Sr2MgAs2 (space group Cmc21), at 300 K by r²SCAN+rVV10 → frequency below which heat is carried in 100 nm grains (50%) 56 cm-1, frequency below which heat is carried in 100 nm grains (90%) 121 cm-1
Sr2SiSe4 (space group #40), calculated at 300 K by r²SCAN+rVV10 → frequency below which heat is carried in 100 nm grains (50%) 44 cm-1, frequency below which heat is carried in 100 nm grains (90%) 160 cm-1
silicon(IV) selenide (SiSe2) (space group #122), calculated at 300 K by r²SCAN+rVV10 → frequency below which heat is carried in 100 nm grains (50%) 62 cm-1, frequency below which heat is carried in 100 nm grains (90%) 158 cm-1
MgCoGaO4 (space group #91), calculated at 600 K by r²SCAN+U → frequency below which heat is carried in 100 nm grains (50%) 124 cm-1, frequency below which heat is carried in 100 nm grains (90%) 271 cm-1
potassium tetrathiophosphate (K3PS4) (space group #62), calculated at 300 K by r²SCAN+rVV10 → frequency below which heat is carried in 100 nm grains (50%) 36 cm-1, frequency below which heat is carried in 100 nm grains (90%) 108 cm-1
Li2CrVO4 (space group #12), calculated at 300 K by r²SCAN+U → frequency below which heat is carried in 100 nm grains (50%) 160 cm-1, frequency below which heat is carried in 100 nm grains (90%) 345 cm-1
Ca3AlAs3 (space group #62), calculated at 300 K by r2SCAN meta-GGA → frequency below which heat is carried in 100 nm grains (50%) 69 cm-1, frequency below which heat is carried in 100 nm grains (90%) 148 cm-1
In2Te3 (space group Imm2), at 600 K by r²SCAN+rVV10 → frequency below which heat is carried in 100 nm grains (50%) 34 cm-1, frequency below which heat is carried in 100 nm grains (90%) 63 cm-1
Y3In3TiS8 (space group #166), calculated at 300 K by r²SCAN+rVV10 → frequency below which heat is carried in 100 nm grains (50%) 113 cm-1, frequency below which heat is carried in 100 nm grains (90%) 240 cm-1
Hf5Te4 (space group I4/m), at 600 K by r2SCAN meta-GGA → frequency below which heat is carried in 100 nm grains (50%) 47 cm-1, frequency below which heat is carried in 100 nm grains (90%) 114 cm-1
BaV(PO4)2 (space group C2/m), at 300 K by r²SCAN+U → frequency below which heat is carried in 100 nm grains (50%) 135 cm-1, frequency below which heat is carried in 100 nm grains (90%) 401 cm-1
barium indium niobate (Ba2InNbO6) (space group #225), calculated at 600 K by r2SCAN meta-GGA → frequency below which heat is carried in 100 nm grains (50%) 114 cm-1, frequency below which heat is carried in 100 nm grains (90%) 265 cm-1
LiLa4AuO8 (space group Cmmm), at 300 K by r2SCAN meta-GGA → frequency below which heat is carried in 100 nm grains (50%) 80 cm-1, frequency below which heat is carried in 100 nm grains (90%) 350 cm-1
SD-Li2PO2N, calculated at 300 K by r2SCAN meta-GGA → frequency below which heat is carried in 100 nm grains (50%) 134 cm-1, frequency below which heat is carried in 100 nm grains (90%) 324 cm-1
Cr2Se3 (space group P-31c), at 600 K by r2SCAN meta-GGA → frequency below which heat is carried in 100 nm grains (50%) 63 cm-1, frequency below which heat is carried in 100 nm grains (90%) 118 cm-1
NaMnO2 (space group Pmmn), at 600 K by r²SCAN+U → frequency below which heat is carried in 100 nm grains (50%) 180 cm-1, frequency below which heat is carried in 100 nm grains (90%) 517 cm-1
nalipoite (NaLi2PO4), calculated at 300 K by r2SCAN meta-GGA → frequency below which heat is carried in 100 nm grains (50%) 94 cm-1, frequency below which heat is carried in 100 nm grains (90%) 268 cm-1
LiNd2HO3 (space group #71), calculated at 300 K by r2SCAN meta-GGA → frequency below which heat is carried in 100 nm grains (50%) 108 cm-1, frequency below which heat is carried in 100 nm grains (90%) 466 cm-1
LiCa3OsO6 (space group #167), calculated at 300 K by r2SCAN meta-GGA → frequency below which heat is carried in 100 nm grains (50%) 73 cm-1, frequency below which heat is carried in 100 nm grains (90%) 241 cm-1
BaMg2Sb2 (space group #139), calculated at 600 K by r²SCAN+rVV10 → frequency below which heat is carried in 100 nm grains (50%) 65 cm-1, frequency below which heat is carried in 100 nm grains (90%) 253 cm-1
half-Heusler YPdSb, calculated at 300 K by r2SCAN meta-GGA → frequency below which heat is carried in 100 nm grains (50%) 80 cm-1, frequency below which heat is carried in 100 nm grains (90%) 130 cm-1
FeB2 (space group Pnma), at 300 K by r2SCAN meta-GGA → frequency below which heat is carried in 100 nm grains (50%) 221 cm-1, frequency below which heat is carried in 100 nm grains (90%) 342 cm-1
ZrSe2 (space group P21/m), at 600 K by r2SCAN meta-GGA → frequency below which heat is carried in 100 nm grains (50%) 63 cm-1, frequency below which heat is carried in 100 nm grains (90%) 153 cm-1
Cu2GaAlO4 (space group P-3m1), at 300 K by r2SCAN meta-GGA → frequency below which heat is carried in 100 nm grains (50%) 173 cm-1, frequency below which heat is carried in 100 nm grains (90%) 394 cm-1